DFT-r2SCAN run on Ba2EuNbO6 [No. 15] finished: stiffness matrix element C46 = -5.5 GPa
DFT-r2SCAN run on Y4Mg3Ag10 [No. 64] finished: stiffness matrix element C11 = 103 GPa, stiffness matrix element C12 = 62.0 GPa, stiffness matrix element C13 = 64.1 GPa, stiffness matrix element C22 = 115 GPa, stiffness matrix element C23 = 58.8 GPa, stiffness matrix element C33 = 114 GPa
DFT-r2SCAN run on BaCrSeO6 [No. 5] finished: stiffness matrix element C46 = -23.8 GPa
DFT-r2SCAN run on Ag2CdSiSeS3 [No. 8] finished: stiffness matrix element C46 = 0.1 GPa
DFT-r2SCAN run on Ba2Sr2Au [No. 123] finished: stiffness matrix element C11 = 27.9 GPa, stiffness matrix element C12 = 13.9 GPa, stiffness matrix element C13 = 9.9 GPa, stiffness matrix element C33 = 31.9 GPa, stiffness matrix element C44 = 8.8 GPa, stiffness matrix element C66 = 8.8 GPa
DFT-r2SCAN run on olivine Mn2GeS4 finished: stiffness matrix element C44 = 27.4 GPa, stiffness matrix element C55 = 25.7 GPa, stiffness matrix element C66 = 27.5 GPa
DFT-r2SCAN run on La2Au3Al4Sn [P-4m2] finished: stiffness matrix element C11 = 154 GPa, stiffness matrix element C12 = 52.6 GPa, stiffness matrix element C13 = 77.1 GPa, stiffness matrix element C33 = 142 GPa, stiffness matrix element C44 = 46.2 GPa, stiffness matrix element C66 = 39.1 GPa
DFT-r2SCAN run on Mg2TiNbN4 [No. 10] finished: stiffness matrix element C11 = 495 GPa, stiffness matrix element C12 = 111 GPa, stiffness matrix element C13 = 86.2 GPa, stiffness matrix element C22 = 487 GPa, stiffness matrix element C23 = 92.0 GPa, stiffness matrix element C33 = 434 GPa
r2SCAN+rVV10 run on CrZr6I12 [No. 148] finished: stiffness matrix element C11 = 47.8 GPa, stiffness matrix element C12 = 11.9 GPa, stiffness matrix element C13 = 10.1 GPa, stiffness matrix element C33 = 36.6 GPa, stiffness matrix element C44 = 15.2 GPa, stiffness matrix element C14 = 1.3 GPa
r2SCAN+rVV10 run on SrCaBi4 [No. 6] finished: stiffness matrix element C44 = 24.2 GPa, stiffness matrix element C55 = 12.8 GPa, stiffness matrix element C66 = 31.8 GPa, stiffness matrix element C15 = -1.4 GPa, stiffness matrix element C25 = -1.4 GPa, stiffness matrix element C35 = -1.4 GPa
r2SCAN+rVV10 run on SiSe2F5 [No. 12] finished: stiffness matrix element C44 = 18.7 GPa, stiffness matrix element C55 = 15.6 GPa, stiffness matrix element C66 = 34.0 GPa, stiffness matrix element C15 = 0.2 GPa, stiffness matrix element C25 = 2.8 GPa, stiffness matrix element C35 = -4.1 GPa
DFT-r2SCAN run on double perovskite Sr2CdWO6 [No. 14] finished: stiffness matrix element C11 = 206 GPa, stiffness matrix element C12 = 108 GPa, stiffness matrix element C13 = 102 GPa, stiffness matrix element C22 = 195 GPa, stiffness matrix element C23 = 99.0 GPa, stiffness matrix element C33 = 212 GPa
DFT-r2SCAN run on Ti3PdPt2Zn2Al [Amm2] finished: stiffness matrix element C11 = 253 GPa, stiffness matrix element C12 = 96.4 GPa, stiffness matrix element C13 = 101 GPa, stiffness matrix element C22 = 298 GPa, stiffness matrix element C23 = 131 GPa, stiffness matrix element C33 = 299 GPa
DFT-r2SCAN run on Ag2CdSiS4 [No. 121] finished: stiffness matrix element C11 = 79.8 GPa, stiffness matrix element C12 = 57.8 GPa, stiffness matrix element C13 = 54.9 GPa, stiffness matrix element C33 = 80.2 GPa, stiffness matrix element C44 = 19.6 GPa, stiffness matrix element C66 = 25.3 GPa
DFT-r2SCAN run on lithium thioantimonite (Li3SbS3) [No. 33] finished: stiffness matrix element C44 = 15.6 GPa, stiffness matrix element C55 = 19.5 GPa, stiffness matrix element C66 = 13.7 GPa
r2SCAN+rVV10 run on C4H6ClN3Zn [No. 14] finished: stiffness matrix element C44 = 21.2 GPa, stiffness matrix element C55 = 11.5 GPa, stiffness matrix element C66 = 8.2 GPa, stiffness matrix element C15 = 3.2 GPa, stiffness matrix element C25 = -4.9 GPa, stiffness matrix element C35 = 2.2 GPa
DFT-r2SCAN run on NdB2C2 [No. 127] finished: stiffness matrix element C11 = 473 GPa, stiffness matrix element C12 = 183 GPa, stiffness matrix element C13 = 55.5 GPa, stiffness matrix element C33 = 225 GPa, stiffness matrix element C44 = 99.9 GPa, stiffness matrix element C66 = 182 GPa
DFT-r2SCAN run on La4RuZn [No. 216] finished: stiffness matrix element C11 = 67.0 GPa, stiffness matrix element C12 = 38.4 GPa, stiffness matrix element C44 = 11.9 GPa
DFT-r2SCAN run on Zr6C5 [C2/c] finished: stiffness matrix element C11 = 385 GPa, stiffness matrix element C12 = 89.3 GPa, stiffness matrix element C13 = 97.0 GPa, stiffness matrix element C22 = 379 GPa, stiffness matrix element C23 = 97.8 GPa, stiffness matrix element C33 = 393 GPa
DFT-r2SCAN run on LaAlGe2 [No. 164] finished: stiffness matrix element C11 = 101 GPa, stiffness matrix element C12 = 65.4 GPa, stiffness matrix element C13 = 46.0 GPa, stiffness matrix element C33 = 123 GPa, stiffness matrix element C44 = 47.2 GPa, stiffness matrix element C14 = 12.7 GPa
DFT-r2SCAN run on Y3Ru3Zn [No. 63] finished: stiffness matrix element C44 = 17.9 GPa, stiffness matrix element C55 = 39.0 GPa, stiffness matrix element C66 = 41.1 GPa
r2SCAN+U run on MnAlW2O8 [Pc] finished: stiffness matrix element C44 = 77.0 GPa, stiffness matrix element C55 = 107 GPa, stiffness matrix element C66 = 92.9 GPa, stiffness matrix element C15 = -11.9 GPa, stiffness matrix element C25 = -7.4 GPa, stiffness matrix element C35 = -20.6 GPa
DFT-r2SCAN run on Ag6NbF12 [No. 148] finished: stiffness matrix element C11 = 55.5 GPa, stiffness matrix element C12 = 46.1 GPa, stiffness matrix element C13 = 35.0 GPa, stiffness matrix element C33 = 55.3 GPa, stiffness matrix element C44 = 2.7 GPa, stiffness matrix element C14 = 0.3 GPa
DFT-r2SCAN run on ZrNiGe [No. 62] finished: stiffness matrix element C44 = 98.9 GPa, stiffness matrix element C55 = 90.3 GPa, stiffness matrix element C66 = 110 GPa
DFT-r2SCAN run on SrRuSn2 [No. 11] finished: stiffness matrix element C11 = 124 GPa, stiffness matrix element C12 = 42.3 GPa, stiffness matrix element C13 = 52.7 GPa, stiffness matrix element C22 = 113 GPa, stiffness matrix element C23 = 58.8 GPa, stiffness matrix element C33 = 103 GPa
DFT-r2SCAN run on SrYAl6 [No. 25] finished: stiffness matrix element C11 = 118 GPa, stiffness matrix element C12 = 40.6 GPa, stiffness matrix element C13 = 44.9 GPa, stiffness matrix element C22 = 78.7 GPa, stiffness matrix element C23 = 46.0 GPa, stiffness matrix element C33 = 87.4 GPa
DFT-r2SCAN run on Sc4HfPt5 [No. 123] finished: stiffness matrix element C11 = 189 GPa, stiffness matrix element C12 = 125 GPa, stiffness matrix element C13 = 125 GPa, stiffness matrix element C33 = 189 GPa, stiffness matrix element C44 = 51.1 GPa, stiffness matrix element C66 = 53.6 GPa
DFT-r2SCAN run on Y3GaO [No. 63] finished: stiffness matrix element C44 = 56.6 GPa, stiffness matrix element C55 = 63.5 GPa, stiffness matrix element C66 = 70.4 GPa
r2SCAN+U run on Ba3Mo2O2(PO4)4 [P-1] finished: stiffness matrix element C45 = -1.4 GPa, stiffness matrix element C46 = -3.5 GPa, stiffness matrix element C56 = 3.5 GPa
DFT-r2SCAN run on V2Rh2C [No. 166] finished: stiffness matrix element C11 = 441 GPa, stiffness matrix element C12 = 128 GPa, stiffness matrix element C13 = 158 GPa, stiffness matrix element C33 = 473 GPa, stiffness matrix element C44 = 92.2 GPa, stiffness matrix element C14 = 18.4 GPa
DFT-r2SCAN run on SrSbO3 [No. 14] finished: stiffness matrix element C44 = 64.5 GPa, stiffness matrix element C55 = 55.5 GPa, stiffness matrix element C66 = 65.8 GPa, stiffness matrix element C15 = -0.7 GPa, stiffness matrix element C25 = 7.3 GPa, stiffness matrix element C35 = -9.0 GPa
DFT-r2SCAN run on La3Ga4Al4 [No. 71] finished: stiffness matrix element C44 = 61.9 GPa, stiffness matrix element C55 = 60.3 GPa, stiffness matrix element C66 = 58.0 GPa